[RPBE on r2SCAN+rVV10 geometries] a shorted capacitor of wurtzite Al0.67Sc0.33N (0001) between Pt(111) electrodes, 8 cation planes thick, ordered alloy with zigzag chains of the rarer cation, fcc Pt strained to fit the film, single domain, with 1/3 O added for each outermost cation at its top interface, polarized toward the top interface (remark: the same calculation in HSE06 missed its lab check; an interface reacted): electron barrier Φ_e at the interface with negative bound polarization charge = 1.45 eV, conduction-band offset from the electrode Fermi level (P toward the interface) = 0.80 eV, depth of the valence-band maximum below the electrode Fermi level (P away from the interface) = 1.26 eV, p-type Schottky barrier with polarisation pointing towards the interface = 1.91 eV
[ωB97M-V/SMD//B3LYP-D4] the second transition state in the aqueous cleavage of the Si-O bond of Si(CH2OH)(OH)2-OSiH3 (a cluster model of a low-k film or a silane's monolayer) by HF with H3O⁺, 3 further explicit waters, etchant at 1 mol/L, its parts already together, associative path; at this point: H transfer: WBI of the Si–O bond to the leaving group = 0.43, IAO atomic charge at the Si centre = 1.81 e, leaving O atom charge (IAO) = -0.92 e
[hybrid DFT (HSE06)] substitutional Cl on the O site in amorphous Ga-Zn-O (Ga:Zn = 1:2), averaged over sites (remark: a learned potential made the glass; not checked against measurements): reaction energy E_r for occupying the vacant O site from ½Cl₂ (charge state going from 0 to +1, electron chemical potential at the CBM, negative if downhill) = -1.62 eV, reaction energy E_r for occupying the vacant O site from ½Cl₂ (charge state going from +2 to +1, electron chemical potential at the CBM, negative if downhill) = -2.51 eV
[DFT (r2SCAN)] Mo_Al substitutional defect at the Σ3 (112)[1-10] symmetric tilt GB in Al₃Sc (L1_2), most energetically favourable site, 1 impurity atom per 1.64 nm²: closest Mo-Al separation at the solute atom = 2.61 angstrom, closest Mo-Sc separation at the solute atom = 3.04 angstrom, atoms-in-molecules (AIM) charge of the Mo solute atom = -1.75 e, magnetic moment of the Mo solute (Hirshfeld) = 0.00 Bohr magnetons, Voronoi volume V_V of solute Mo = 18.3 Å³
[DD-r2SCAN] monoclinic ZrO₂, pair made of La substituting for Zr and N substituting for O, global-minimum configuration found for each charge state (remark: not checked against measurements): (3+/+) defect level above the top of the valence band = 1.91 eV, pressure dependence of the (+3/+1) level above E_V, d(E_T − E_V)/dP = -12 meV/GPa, pressure coefficient of the depth of the (+3/+1) charge transition level below the conduction band edge = 14 meV/GPa
[HISS + transition-state theory with r2SCAN prefactors] interstitial F in amorphous In-Ga-Zn oxide (In:Ga:Zn = 2:1:3), mean over sites (remark: a learned potential made the glass; not checked against measurements; a lower hop is often missed; one hop doesn't show how mobile it is): log10 of the lowest-barrier hop rate per second, charge -1, F moving to another site, at 100 °C = -0.5, log10 of the lowest-barrier hop rate per second, charge -1, F moving to another site, at 250 °C = 3.4, log10 of the lowest-barrier hop rate per second, charge -1, F moving to another site, at 400 °C = 5.5
[r2SCAN+rVV10] pristine (1-102) facet of α-Al₂O₃, etch step PF3(g) → F (on 1 Al) + PF2 (on 2 Al and 1 O) (PF3 breaking its P-F bond), cell area 1.22 nm² (remark: the path starts from an adduct; the saddle covers only a later part of the step): zero-point correction to the activation barrier (from the start of the path) = 0.00 eV
[hybrid DFT (HSE06)] tetragonal BaTiO3 [P4mm], Br on O's site, on the 1b site with 2 Ti neighbours at a mean 2.05 Å (remark: the perfect host is probably unstable at 0 K; a further charge may be stable; this method missed its lab check): max. stable charge state q = 1 e, lowest stable charge state = 0.00 e
[HISS] interstitial-type H defect near the boundary of non-crystalline ZrO₂ on non-crystalline Al₂O₃, 4.2 Å deep in the amorphous ZrO₂ measured from interface #2, number of bonds: 1 to O for charge +1 e, 2 to Zr for charge -2 e (remark: one site in one model; a metastable level in HSE06; the glass itself may hold the carrier; the H stays a proton, with its electrons on the stack's own atoms; the same calculation in HSE06 missed its lab check): defect level (+1/0) above E_V of a-ZrO₂ = 5.26 eV
[DFT (r2SCAN)] Si_Hf defect near the interface between amorphous HfO₂ and the amorphous SiO₂ beneath it, at a depth of 0.3 Å in amorphous HfO₂ from interface 2, 7-fold coordinated by O (remark: one site in one model; a metastable level in HSE06; the glass itself may hold the carrier; involves a charge at which the stack's own anions bond to each other; not converged with the cell's size; the same calculation in HSE06 missed its lab check): defect level (+2/+1) above E_V of a-HfO₂ = 0.49 eV
[hybrid DFT (HSE06)] cubic Y2O3 [Ia-3], N on O's site next to Si on Y's site, in its lowest form at each charge (remark: its two charges lie on unlike sites or axes; not checked against measurements): (0/2−) defect level above the top of the valence band = 4.91 eV, pressure dependence of the (0/-2) level above E_V, d(E_T − E_V)/dP = 48 meV/GPa, pressure coefficient of the depth of the (0/-2) charge transition level below the conduction band edge = -19 meV/GPa
[HSE06 (partly with r2SCAN force constants) + T-matrix and Boltzmann transport] InN, Mo substituting for In, q = +3, defect density 1×10²⁰ cm⁻³, without phonon-carrier scattering, orientational average (remark: the same calculation in r2SCAN missed its lab check on dopants that give free carriers; the defect's scattering is probably a little low; the change in the bonds probably reaches beyond the atoms calculated; from a small supercell, whose images affect the defect strongly): phononic thermal conductivity k_ph at 200 K = 80.8 W/(m K), phononic thermal conductivity k_ph at 400 K = 43.9 W/(m K), phononic thermal conductivity k_ph at 600 K = 31.2 W/(m K)
[optB88-vdW//rev-vdW-DF2] reaction Cu(dmap)2* → Cu(dmap)* + dmap* on Al-terminated θ-CuAl2(001) precovered with 15.9 Al per nm², 1.83 nm² cell, dmap: 1-dimethylamino-2-propoxide (remark: the same calculation in rev-vdW-DF2 missed its lab check on clean surfaces' barriers; the surface itself rearranges; the clean surface was searched harder than the layer; it binds differently on the clean surface; the clean surface's value is doubtful): TS energy shift, covered minus clean surface, gas-referenced = 0.38 eV
[r2SCAN+rVV10] Mo/o-Hf₀.₅Zr₀.₅O₂/Mo stack in short circuit ((001)-oriented Pca2_1 film, (110)-oriented metal), 8 cation planes thick, ordered alloy, bcc Mo strained to fit the film, single domain, polarization counted from cubic fluorite, with Ge in place of all the outermost cations at its top interface, polarized toward the top interface, at the interface that the polarization points away from (remark: not checked against measurements; an interface reacted): out-of-plane separation Δz between the film's outermost cations and the electrode's terminating plane = 2.77 angstrom, rumpling of the electrode's first atomic plane = 0.28 angstrom, area-normalized Bader charge of the adjacent half-electrode = 2.97 e/nm², mean Bader charge q_Bader of the film's outermost O = -1.25 e, greatest out-of-plane protrusion of the film's O atoms past its interfacial cation layer = 1.47 angstrom
[rev-vdW-DF2] bare Cu(100), ordered monolayer of the phosphonic acid C6H6F9O3P (R-PO(OH)2 → RPO3H* + ½ H2, R = 1H,1H,2H,2H-perfluorohexyl), 2.25 molecules per nm², 1 per cell (remark: this kind of calculation missed its lab check; such changes were mostly too negative): work-function modification Δϕ due to the coating = -0.74 eV
[harmonic transition-state theory on RPBE//rev-vdW-DF2] CH₃CH₂OH(ads) → CH₂CH₂OH(ads) + H(ads) on Ir(111) at a Cl precoverage of 7.8 nm⁻², supercell area of 1.03 nm² (remark: the layer rearranges into a higher form than its reference, and a lower one may exist; the barrier may be too high, as the path starts above the reactants' lowest state; the search may have missed a lower arrangement of the layer; the reactant is unbound in this method, so this means little): log10 of the forward rate coefficient in s⁻¹ at 200 °C = -7.5, log10 of the forward rate coefficient in s⁻¹ at 300 °C = -4.2, log10 of the forward rate coefficient in s⁻¹ at 400 °C = -1.9